1. SnP (C2/m, No. 12): HSE06 hybrid DFT calculated smallest direct gap 0.795 eV
2. SnSc₂Te₄ (R3̄m, No. 166): r2SCAN+rVV10 calculated smallest direct gap 0.825 eV
3. Mg₂Cd₅S₇ (R3m, No. 160): DFT (PBEsol) calculated smallest direct gap 1.391 eV
4. SiBr₂Cl (C2/m, No. 12), pressurized to 2 GPa: HSE06+D3 calculated smallest direct gap 5.527 eV
5. ordered AlP₀.₄As₀.₆ (Imm2, No. 44), cell parameters taken from Ga₅P₂As₃: r2SCAN+D3(BJ) calculated smallest direct gap 1.781 eV
6. Al₂PbBr₆ (R3, No. 146): vdW-DF2 calculated smallest direct gap 2.400 eV
7. ordered In₀.₅Al₀.₅P (P4̄m2, No. 115), +3% (100) biaxial strain, out-of-plane dimension fixed: DFT-LDA calculated smallest direct gap 1.028 eV [lab value: In0.5Al0.5P (alloy, F-43m): smallest direct gap = 2.61 eV (film, 6e+17 carriers per cm³, p-type cladding layer in laser structure, photoreflectance)]
8. Li₃BrICl (Cc, No. 9), under biaxial strain of -1.5% in the (100) plane: evGW@r2SCAN calculated smallest direct gap 7.559 eV
9. wurtzite MgSe, +0.75% [112̄0] uniaxial strain: mTASK calculated smallest direct gap 5.778 eV [lab value: unstrained MgSe (zinc blende, F-43m): band gap = 4.05 eV (300 K)]
10. ordered Ge₀.₄Si₀.₆ (Cm, No. 8): HSE06 hybrid DFT calculated smallest direct gap 1.391 eV
11. α-PbO2-type GeO2 (Pbcn), +1.8% shear strain between [001] and [010]: r2SCAN meta-GGA calculated smallest direct gap 2.816 eV [lab value: unstrained GeO2 (rutile, P42/mnm): band gap = 4.68 eV]
12. BaMgAsH (P3m1, No. 156): DFT-LDA calculated smallest direct gap 2.119 eV
13. CaO₂ (Pna2₁, No. 33), under biaxial strain of -1% in the (001) plane: DSH calculated smallest direct gap 8.293 eV
14. Zn₂GeSiSbP₃ (P1, No. 1), cell parameters taken from Zn₂SnSiSbP₃: DFT (PBEsol) calculated smallest direct gap 0.700 eV
15. Rb2InSbTe4 (P2/m): r2SCAN meta-GGA calculated smallest direct gap 1.118 eV
16. Ba₃Sb₂O₈ (R3̄m, No. 166), under biaxial strain of -2.4% in the (0001) plane: DSH calculated smallest direct gap 6.504 eV